DFT results

SnZnSeTe (R3m, no. 160) was studied in PBEsol, where its unit cell dimension a equals 4.071 Å.

MgMnGe (P4/nmm, no. 129) was studied in r2SCAN, where its net magnetic moment μ equals 1.04 μB per atom.

tetragonal silicon disulfide(110) (13.6 Å thick film) was studied in LDA, where its conduction band minimum below the vacuum level equals 4.54 eV.

Within HSE06@PBE, the (010) surface of SnSiO4 (Cmmm) (6.4 Å film) is found to have a computed energy band gap of 3.33 eV.

silver tantalate(11-20) (R-3c, no. 167) (10.9 Å thick film) was studied in PBEsol, where its computed min. direct gap equals 1.982 eV.

Within PET-OMat-S (machine-learned potential), ordered Ta1.5Nb1.5P2N (P1, no. 1) is found to have a shear sound speed (polycrystalline) of 3.422 km/s and an elastic-constant Debye temperature T_D of 466.0 K.

A nanosheet of BiSbS3 (Cm, no. 8) (N = 3 layers) was studied in PBE+D3(BJ), where its computed min. direct gap equals 0.617 eV.

The (11-20) surface of CsLuS2 (R-3m) (5.9 Å film) was studied in HSE06@PBE, where its conduction band minimum below the vacuum level equals 1.69 eV.

A (100) film of W3Ge2Si4 (about 12 Å thick ({112} on the underlying tetragonal axes), with Ta for the outermost Si) was studied in PBE, where its electron work function equals 2.98 eV.

antimony(III) phosphate(010) (P21/m, no. 11) (10.9 Å thick film) was studied in PBEsol, where its valence band maximum below the vacuum level equals 6.84 eV.

Within PBEsol, α-germanium monotelluride(11-20) (12.5 Å thick film) is found to have a computed min. direct gap of 0.627 eV.

Within PBEsol, Sb replacing Ta (Sb_Ta) (site 2 of 3) in TaVN2 (P-6, no. 174) (with 11.1% antimony) is found to have a unit cell dimension a of 5.057 Å, a unit-cell parameter c of 5.702 Å, a mean dopant-site bond length (CN = 6) of 2.316 Å and a volumetric strain based on volume per atom of 1.900 %.

Within LDA, neutral Bi on the Sb site (Bi_Sb) in a sheet of BiSbTe3 (20-atom simulation cell) is found to have a valence band maximum below the vacuum level of 5.34 eV.

Lu replacing Sr (Lu_Sr) in tausonite (STO) (with 25% lutetium) was studied in optB86b-vdW (remark: doubtful), where its M_tot per cell equals 0.004 μ_B and its largest local magnetic moment (spin contribution) equals 0.000 μ_B.

Within PBEsol, ordered CdS0.5Se0.5(11-20) (R-3m, no. 166) (4.0 Å thick film) is found to have a conduction band minimum below the vacuum level of 4.33 eV.

Within RPBE, the (110) surface of NbMo (Pm-3m) (9.1 Å film) (remark: doubtful: it includes the strain energy of another functional's geometry) is found to have an E_surf of 2.49 J/m².